homogeneous gas-phase protolytic reaction between TaH(CH3)2Cl2 and H2 producing TaH2(CH3)Cl2 and CH4
functional: PW6B95-D3(BJ)//ωB97X-D3(BJ)
remark: the same calculation in ωB97M-V missed its lab check on activation energies
ΔH‡ (298 K, singlet path, vs. separated reactants): 89.7 kJ mol⁻¹

nearest-neighbor N_Se–N_Se pair on opposite sides of a free-standing 2H-MoSe2 monolayer
functional: r2SCAN+rVV10
remark: not checked against measurements
E^f[D^0] with N2 gas and solid Se as reservoirs: 2.71 eV